Computed values

Formula	Symmetry	Case	Theory	Remark	Result
Mo	Im-3m	Cu on Mo's site at the 1/2⟨111⟩ screw dislocation, Burgers vector 1/2⟨111⟩, line along ⟨111⟩, one defect per 8.1 Å of line	RPBE on PBEsol geometries	the same calculation in r2SCAN missed its lab check in other metals	binding energy to the dislocation (positive if they attract) 0.74 eV
hydroxylated MgO(111), with 13.1 bridging OH per nm², after adsorbing 4.4 HF per nm²	-	0.92 nm² cell	r2SCAN+rVV10	a rebuilt layer, which a real surface needn't reach	highest occupied level of the slab's upper half (relative to vacuum) -6.32 eV; lowest unoccupied level of the slab's upper half (relative to vacuum) -1.46 eV